{"compound": "calcium ruthenium cobalt silicide (CaRuCoSi2)", "space_group": "I-4m2, tetragonal", "system": "(100) surface, thickness t = 10.0 Å", "method": "HSEsol", "work function [eV]": 4.22}
{"compound": "ScMnGe", "space_group": "P-62m", "system": "(10-10) surface, 5.6 Å film", "method": "PBEsol", "work function [eV]": 3.43}
{"compound": "TiPdP", "system": "(001) film, about 11 Å thick (on the ordered crystal's own axes), with Zr for the outermost Ti", "method": "WC", "work function [eV]": 3.20}
{"compound": "scandium titanium phosphide (ScTiP)", "space_group": "P4/nmm, tetragonal", "system": "(101) surface, thickness t = 13.1 Å", "method": "HSEsol", "work function [eV]": 3.10}